We ran r²SCAN on Ga2Te5 [C2/m] and found that its volume is 30.8 Å³/atom.
When SrCa2MoN4 [Pmn2_1, orthorhombic] is calculated with PET-MAD-S 1.6 (machine-learned potential), the volume is 17.4 Å³/atom.
When Y3IrAl3SnGe [P-6] (-0.75% uniaxial strain along [11-20]) is calculated with MACE-MPA-0 (machine-learned potential), the volume is 20.9 Å³/atom.
We ran MACE-MPA-0 (machine-learned potential) on Al8SiCN4S2 [Amm2] and found that its volume is 13.9 Å³/atom.
When W2MoCo3 [Pmm2, orthorhombic] (under biaxial strain of +1.2% in the (010) plane) is calculated with PET-OMat-S (machine-learned potential), the volume is 13.3 Å³/atom.
When ScMoN2 [Pmm2, orthorhombic] is calculated with PBEsol, the volume is 10.4 Å³/atom.
We ran PET-OMat-S+D3(BJ) (machine-learned potential) on LiCuHgSiS4 [I-4, tetragonal] and found that its volume is 19.3 Å³/atom.
We ran PBEsol on SnMn2F6 [P-31m, trigonal] and found that its volume is 14.8 Å³/atom.